formula & space group & theory & result \\
\hline
Al3InMn2 & #69 & r2SCAN meta-GGA & density 4.764 g/cm³; avg. NN distance r_NN 2.584 Å; lattice parameter along the a axis 5.442 Å; lattice constant b 8.661 Å; lattice parameter c 9.042 Å; average distance from Al to its 10 nearest neighbors 2.830 Å \\
Al6LuTi & #187 & r2SCAN meta-GGA & mean atomic volume 17 Å3/atom \\